Simulation summary

compound  space group  case  method  result
Cs<sub>3</sub>Na<sub>6</sub>SbAs<sub>2</sub>O<sub>12</sub>  I222, no. 23  [010]–[001] shear strain: +3%  DFT (r2SCAN)  average nearest-neighbor distance 2.059 Å; minimum first-shell distance around As 1.709 Å; maximum first-shell As–neighbour separation r<sub>max</sub> 1.713 Å
GaAlSe2  I4/mcm  +1.5% biaxial strain in the (001) plane, other dimensions held  hybrid DFT (HSE06)  average nearest-neighbor distance 2.580 Å; minimum first-shell distance around Al 2.405 Å; maximum first-shell Al–neighbour separation r<sub>max</sub> 2.405 Å
CdLa<sub>2</sub>MnO<sub>6</sub>  R-3, no. 148  same cell size and shape as MgLa<sub>2</sub>MnO<sub>6</sub>  DFT (PBEsol)  average nearest-neighbor distance 1.956 Å; mean Cd-site bond distance (CN = 6) 2.128 Å
Pb<sub>3</sub>O<sub>4</sub>  P2<sub>1</sub>/c, no. 14  same cell size and shape as Sn<sub>3</sub>O<sub>4</sub>  rVV10  average nearest-neighbor distance 2.204 Å; first-shell ⟨d⟩ at the Pb site 2.228 Å
La<sub>6</sub>Co<sub>2</sub>Pt  P-31m, no. 162  same cell size and shape as La<sub>6</sub>Co<sub>2</sub>Ni  DFT (r2SCAN)  average nearest-neighbor distance 2.762 Å; mean Pt-site bond distance (CN = 6) 2.905 Å
Ba2ZnBi2  Ibam  +2.4% uniaxial strain along [010], other dimensions held  hybrid DFT (HSE06)  average nearest-neighbor distance 3.099 Å; minimum first-shell distance around Ba 3.433 Å; maximum first-shell Ba–neighbour separation r<sub>max</sub> 3.747 Å
alpha-PbO<sub>2</sub>  -  -2.4% uniaxial deformation along [100], cell otherwise fixed  DFT (r2SCAN)  average nearest-neighbor distance 2.123 Å; minimum first-shell distance around Pb 2.123 Å; maximum first-shell Pb–neighbour separation r<sub>max</sub> 2.221 Å
BaLa<sub>2</sub>MgS<sub>5</sub>  I4/mcm, no. 140  +2% uniaxial deformation along [110], cell otherwise fixed  DFT (r2SCAN)  average nearest-neighbor distance 2.665 Å; minimum first-shell distance around Ba 3.462 Å; maximum first-shell Ba–neighbour separation r<sub>max</sub> 3.499 Å
Hf<sub>2</sub>IrSi<sub>2</sub>  P4/mbm, no. 127  [100]–[001] shear strain: +1.5%  DFT (r2SCAN)  average nearest-neighbor distance 2.510 Å; minimum first-shell distance around Hf 2.692 Å; maximum first-shell Hf–neighbour separation r<sub>max</sub> 3.272 Å
Hf<sub>2</sub>C<sub>3</sub>  Cmcm, no. 63  same cell size and shape as Hf<sub>2</sub>B<sub>3</sub>  DFT (r2SCAN)  average nearest-neighbor distance 1.889 Å; first-shell ⟨d⟩ at the C site 2.031 Å
Y<sub>2</sub>PdAg  Fm-3m, no. 225  same cell size and shape as Sc<sub>2</sub>PdAg  DFT (r2SCAN)  average nearest-neighbor distance 2.906 Å; mean Y-site bond distance (CN = 8) 2.906 Å
TaVSSe<sub>3</sub>  P3m1, no. 156  same cell size and shape as TaSnSSe<sub>3</sub>  rev-vdW-DF2  average nearest-neighbor distance 2.561 Å; mean V-site bond distance (CN = 6) 2.555 Å